gaseous InCl3(NCMe), name: (acetonitrile)trichloroindium; ωB97M-V//ωB97X-D3(BJ); indium 5s content of the orbital containing the added electron in the fragmented negative ion 40 %; chlorine 3p content of the orbital containing the added electron in the fragmented negative ion 32 %; indium 5p content of the orbital containing the added electron in the fragmented negative ion 22 %; contribution from outside the free atoms' occupied shells to the added electron's orbital in the fragmented anion 6 %; RMS radius of the excess-electron orbital in the fragmented anion 2.1 Å